Nd<sub>2</sub>PdO<sub>4</sub> (I4/mmm) (at the lattice parameters of Nd<sub>2</sub>CuO<sub>4</sub>) was studied in GGA-PBEsol, where its maximum site-projected spin moment equals 2.740 μ_B. lithium tetrathioantimonate (I-43m) was studied in AM05, where its CBM effective mass equals 1.01 m_e.